In₂AgCa (R3m, no. 160); r2SCAN; mass density: 5.940 g/cm³; average distance from each atom to its closest neighbor: 2.911 Å; cell parameter a: 4.721 Å; c lattice constant: 16.41 Å; average nearest-neighbor distance at the 11-coordinate Ca site: 3.398 Å
2H-VS2 (P63/mmc); rVV10; volume: 17.9 A^3/atom
SnCdCu₂SeSTe₂ (Cm, no. 8); HSE06 (remark: doubtful); calculated energy band gap: 0.58 eV
WPdPt (Cmcm); r2SCAN; mass density: 17.93 g/cm³; average distance from each atom to its closest neighbor: 2.735 Å; cell parameter a: 2.741 Å; unit-cell edge length b: 14.61 Å; c lattice constant: 4.488 Å; average nearest-neighbor distance at the 12-coordinate Pt site: 2.773 Å
BaBO3 (P1), at 3 GPa; r2SCAN; longest B–X distance (X = first-shell neighbor): 1.428 Å; (V − V0)/V0: -8.180 %
ZnCdMg₂Te₄ (P-4m2, no. 115); WC; hole effective mass (harmonic mean over directions): 0.285 m_e; Hill shear modulus: 12.50 GPa; Hill-averaged Young's modulus: 33.99 GPa; stiffness matrix element C11: 63.34 GPa; stiffness matrix element C12: 24.09 GPa
Sr2AgAuPSb (Cm); PET-OMAD-S (machine-learned potential); polycrystalline transverse sound velocity: 2.167 km s⁻¹; θD^el: 244.8 K
BiSn₄In₄Sb₃ (P-43m, no. 215); r2SCAN; calculated energy band gap: 0.00 eV
anatase TiO2 (I41/amd), +2% biaxial strain in the (100) plane; PBEsol; strain energy per atom: 7.340 meV per atom; average in-plane normal stress (+ tensile, − compressive): 5.254 GPa
Mo₃SnSe₈ (R-3, no. 148); r2SCAN (remark: without LO-TO splitting); highest optical phonon frequency at Γ: 205 cm⁻¹
paramontroseite vanadium(IV) oxide, -1% biaxial strain in the (001) plane; PBEsol+U; magnetic moment: 0.33 μB/atom
CdZnSnSe4 (I-4); r²SCAN0; calculated minimum vertical band gap: 2.781 eV